DFT results

| formula | symmetry | system | method | remark | result |
|---|---|---|---|---|---|
| hydroxylated monoclinic HfO2(-111), with 2.3 terminal OH and 2.3 bridging OH per nm² | - | O atom (in C4H13N2OSn; bonded to H and Sn, and to Hf of the surface) of the adsorbed product of the step O-Sn(NMe2)3* + H2O → O-Sn(NMe2)2(OH)* + HNMe2 (earlier: Sn(NMe2)4 binds at O-H and loses NMe2 as HNMe2), coverage 0.76 per nm² | r2SCAN+rVV10 | the product may have lower forms | bond length O-H 0.96 Å; bond length O-Sn 2.07 Å; bond length O-Hf (to the surface) 2.18 Å; height above the adsorbate-free surface's top heavy atom 0.5 Å |
| bixbyite In2O3 | Ia-3 | Ga on In's site next to a vacancy of In, in its lowest form at each charge | DD-r2SCAN | its two charges lie on unlike sites or axes; not checked against measurements | transition level above valence band (-1/-3) 2.69 eV; pressure coefficient of the transition level's height above the valence band (-1/-3) 28 meV/GPa; pressure coefficient of the transition level's depth below the conduction band (-1/-3) 7 meV/GPa |
| purple gold | No. 225 | Mg_Au defect | DFT (r2SCAN) | - | Bader charge of Mg 1.37 e; magnetic moment of Mg 0 μB; relaxation volume 8.8 Å³; shortest Mg-Al distance 2.72 Å |
| rhenium in place of an tungsten atom in amorphous W4N | - | mean over sites | RPBE on r2SCAN geometries | not checked against measurements; a learned potential made the glass; some hops differ from the host atom's; sites were chosen for an easy hop of the host's atom | binding energy to a neighbouring W vacancy (positive if they attract) -0.04 eV; activation energy of the vacancy hop relative to W's own (barrier difference less binding) 0.29 eV |
| surface reaction RuCl4* → RuCl3* + Cl* on aluminum-terminated RuAl(100) precovered with 2.8 CH3CH(CH2)CH3/nm² | - | 1.07 nm² cell | harmonic transition-state theory on RPBE//rev-vdW-DF2 | the layer rearranges into a higher form than its reference, and a lower one may exist; may be too fast, as any rise to the separated fragments isn't counted | log10 of the forward rate constant in s⁻¹ (200 °C) 9.1; log10 of the forward rate constant in s⁻¹ (300 °C) 9.8; log10 of the forward rate constant in s⁻¹ (400 °C) 10.2 |
| a free-standing (111) film of 4 cation layers cut from brookite (Pbca) TiO2 | - | indexed on a 9.2 × 5.4 × 5.1 Å cell, with 4 HF taken up on each face per 74 Å² cell | r2SCAN+rVV10 | not checked against measurements | mean bond length in cation layer 1 (counted from the surface, mean of both faces) 1.917 Å; mean bond length in cation layer 2 (counted from the surface, mean of both faces) 1.943 Å |
| Al2SbAs | P-4m2 | Si on Sb's site, an ordered alloy | hybrid DFT (HSE06) | - | distance from the Si atom to its nearest neighbour, Al (charge 0) 2.44 Å; displacement of the Si atom from the lattice site (charge 0) 0.07 Å; distance from the Si atom to its nearest neighbour, Al (charge -1) 2.42 Å; displacement of the Si atom from the lattice site (charge -1) 0.00 Å |
| MnP-type RhSi(011) slab with one Pd-for-Si substitution 1.4 Å from its Si-terminated surface | - | axes b < a < c, Pd relaxes off the site | RPBE on rescaled rev-vdW-DF2 geometries | the same calculation in rev-vdW-DF2 missed its lab check on pure metals | substitution energy (Pd taken from solid Pd, Si returned to solid Si) 2.19 eV; segregation energy (from the like site 4.2 Å deep, negative if this site is favored) -0.75 eV |